{"formula": "reaction Zr(C2H5)CpCl2* + H* → ZrCpCl2* + C2H6* on Al-terminated D023-ZrAl3(110)", "xc": "rev-vdW-DF2", "remark": "this method missed its lab check; a bond is so stretched that an adsorbate may be little more than its pieces; the barrier may be far too high, as the path may not begin at the reactant's lowest pose; the path may not begin at the reactant's pose", "activation barrier from the separately adsorbed reactants [eV]": 0.69}
{"formula": "the reaction Ru(tmm)(CO)3* + O* → Ru(tmm)(CO)2* + CO2* on Ru(10-15) precovered with 8.9 O per nm²", "case": "1.69 nm² cell, tmm: trimethylenemethane", "xc": "optB88-vdW//rev-vdW-DF2", "remark": "the same calculation in rev-vdW-DF2 missed its lab check on clean surfaces' barriers; the layer rearranges into a higher form than its reference, and a lower one may exist; an adsorbed state may be short-lived; the layer rearranges into a lower form than its reference; the layer has a lower arrangement that the search missed; the barrier may be far too high, as the path may not begin at the reactant's lowest pose; the search may have missed a lower arrangement of the layer; the barrier may be too low, as DFT didn't follow the whole path; DFT didn't follow the whole path", "activation barrier from the separately adsorbed reactants [eV]": 1.61}
{"formula": "Rh(CH2CHCH2)2* + O* → Rh(CH2CHCH2)(CH2CHCH)* + OH* step on the (100) surface of Rh", "xc": "r2SCAN+rVV10//rev-vdW-DF2", "remark": "the same calculation in rev-vdW-DF2 missed its lab check", "activation barrier from the separately adsorbed reactants [eV]": 1.04}
{"formula": "MoCl4* + Al* → MoCl3* + AlCl* over Mo(110) at an Al precoverage of 14.3 per nm²", "case": "1.12 nm² cell", "xc": "rev-vdW-DF2", "remark": "this method missed its lab check on clean surfaces' barriers; it may split as it lands; the barrier may be too low, as DFT didn't follow the whole path", "activation barrier from the separately adsorbed reactants [eV]": 0.69}
{"formula": "reaction Ir(C2H4)2(Cp)* + O* → Ir(C2H4)2* + cyclo[CH(O)CHCHCHCH]* on Ir(100)", "xc": "r2SCAN+rVV10//rev-vdW-DF2", "remark": "the same calculation in rev-vdW-DF2 missed its lab check; the path may rise further; a lower minimum lies just before the saddle; only an estimate, as no saddle converged", "activation barrier from the separately adsorbed reactants [eV]": 0.27}